First-principles data

Calculations on Hf3NiO (Cmcm, no. 63) (temperature: 300) with PET-OMAD, anharmonic (SCPH), static frequency at 300 K, on a structure that the potential relaxed and DFT didn't yield a lowest static optical phonon frequency at Γ (SCPH, ML potential, 300 K) of 66 1/cm.
With PET-OMat, anharmonic (SCPH), static frequency at 300 K, on a structure that the potential relaxed and DFT didn't, we obtain for NaIrSe2 (P-3m1) (temperature: 300) a lowest static optical phonon frequency at Γ (SCPH, ML potential, 300 K) of 105 1/cm.
With PET-OMAD, anharmonic (SCPH), static frequency at 300 K, on a structure that the potential relaxed and DFT didn't, we obtain for KIrSe2 (R-3m) (temperature: 300) a lowest static optical phonon frequency at Γ (SCPH, ML potential, 300 K) of 95 1/cm.
With PET-OMAD, anharmonic (SCPH), static frequency at 300 K, on a structure that the potential relaxed and DFT didn't, we obtain for AsSr (P-62m, no. 189) (temperature: 300) a lowest static optical phonon frequency at Γ (SCPH, ML potential, 300 K) of 85 1/cm.
With PET-OMAD, anharmonic (SCPH), static frequency at 300 K, on a structure that the potential relaxed and DFT didn't, we obtain for CdI6Mg2 (P4_2/mnm, no. 136) (temperature: 300) a lowest static optical phonon frequency at Γ (SCPH, ML potential, 300 K) of 1 1/cm.